Calculated properties

ωB97M-V//r²SCAN+rVV10 predicts that the reaction Si(Me2amd)2* + H(Me2amd)(g) → Si(Me2amd)3* + H* (on O) (Me2amd = N,N'-dimethylacetamidinate) at a top Si atom (originally bonded to 4 O) on amorphous SiO2 with 1.4 free OH per nm² (1.45 nm² cell) (remark: not checked against measurements; a state may be metastable; another Si also takes a fifth neighbour, which the equation doesn't show; one patch of a glass that a learned potential made; the site is in a strained three-membered ring; the surface is metastable, as it has a lower form) has a ΔE$_{uptake}$ of the ligand of 0.08 eV.
HSE06-D3(BJ)//r²SCAN+rVV10 predicts that the reaction AlBr* + F* + SiBr4(g) → AlBr2* + SiFBr3(g) at a top Al atom (originally bonded to 5 F) on α-AlF3(11-20) (1.39 nm² cell) (remark: not checked against measurements; a state may be metastable) has a ΔE$_{uptake}$ of the ligand of 0.28 eV.